* beta-Al2TiO5 (Cmcm): Boltzmann equation in the hybrid HSE06 wave-like tunneling fraction of κ_L at 600 K from the Boltzmann transport equation with HSE06 22.96 %, κ_L anisotropy (max/min) at 600 K from the HSE06 phonon BTE 1.24, HSE06-BTE phonon thermal conductivity at 600 K, minimised over all directions 5.06 W/(m·K), mean frequency-normalised phonon linewidth at 600 K from HSE06 Boltzmann transport 6.20 %, directionally averaged HSE06 κ_L at 600 K 5.8 W/(m·K)
* Cs2CuNbTe4 (Pca2_1): r²SCAN volume 41.3 Å³ per atom
* Ti6In2N (I4/mmm): r²SCAN crystal density 6.06 g/cm3, energy relative to competing phases 39 meV/atom, atomization energy per atom 4.80 eV/atom, N(E_F) 0.54 per eV per atom
* TbGa3 (P6_3/mmc), (10-11) slab: r²SCAN surface energy per unit area 1.13 J/m^2
* Ta3SeS8 (P2_1/m): r²SCAN transparency bandwidth above the lowest plasmon energy 0.00 eV, width of the energy window where the principal components of Re ε differ in sign 0.56 eV, C* (CIE L*C*h) 5, lightness in CIE L*a*b* colour space 68, a* 0.00, CIE 1976 colour parameter b* 5
* Mn4FeTe5 (R-3m), (10-17) slab: r²SCAN surface energy per unit area 0.47 J/m^2
* CuHg2AlS4 (I-4): r²SCAN volume 21.8 Å³ per atom
* Sb4TeS5 (Pmn21), (031) surface: r²SCAN+D4 surface energy per unit area 0.20 J/m^2
* La2HPO2 (Cmcm): r²SCAN+D4 with the gap of HSE06, with independent particles 193 nm k value of the film 1.18, film n at 193 nm 2.61
* Ag2ZnPtO4 (P-31m): r²SCAN, harmonic r2SCAN frequency of the lowest optical mode at Γ (negative values denote imaginary frequencies) 24 cm-1, ω_max(Γ) (r2SCAN, no LO-TO splitting) 644 cm-1, softest cell-doubling zone-boundary phonon in r2SCAN (imaginary frequencies given as negative) 13 cm-1, max. imag. phonon freq. (r2SCAN, listed as negative, 0 if none) 0 cm-1, maximum phonon wavenumber at the r2SCAN level 644 cm-1, average phonon frequency (r2SCAN) 312 cm-1
* Cs8TlPb6BiO12 (R3), temperature: 300: Boltzmann equation in PET-MAD, on a structure that the potential relaxed and DFT didn't mean LTC at 300 K (phonon Boltzmann equation, machine-learned force field) 0.62 W/(m·K), lattice contribution to the thermal conductivity at 300 K, maximum over all directions (Boltzmann transport, machine-learnt potential) 0.64 W/(m·K), MLIP-BTE phonon thermal conductivity at 300 K, minimised over all directions 0.61 W/(m·K), κ_L anisotropy (max/min) at 300 K from the phonon BTE with an ML potential 1.05, orientation-averaged phonon thermal conductivity at 300 K excluding phonon-isotope scattering (BTE with MLIP force constants) 0.62 W/(m·K), average phonon linewidth-to-frequency ratio at 300 K from the Boltzmann transport equation with a machine-learned interatomic potential 7.80 %
* NaCuO (I4/mmm), temperature: 300: HSE largest eigenvalue of the κ_l tensor at 300 K (HSE06 + BTE) 4.58 W/(m·K), isotopically pure mean κ_L at 300 K (HSE06, BTE) 4.57 W/(m·K), 4ph share of the total scattering rate of heat-carrying phonons at 300 K (HSE06 phonon BTE) 10.0 %, phonon mean free path at 50% cumulative lattice thermal conductivity at 300 K (BTE, HSE06) 27.9 nm, lattice contribution to the a-axis thermal conductivity at 300 K (HSE06 + BTE) 4.58 W/(m·K), κ_ph,b (300 K, HSE06 BTE) 4.58 W/(m·K)
* TaWPS (Pmm2): r²SCAN crystal density 11.87 g/cm3, energy relative to competing phases 261 meV/atom, atomization energy per atom 6.16 eV/atom, N(E_F) 0.49 per eV per atom
* Zn2InPS2 (P3m1): HSE calculated direct gap E_g^dir 1.73 eV, calculated band gap with SOC 1.68 eV
* Rb2ZrAs2 (Ibam): r²SCAN+rVV10 volume 36.4 Å³ per atom
* HfSnS3 (Cmc2_1): r²SCAN+rVV10 net spin moment 0.00 μ_B/atom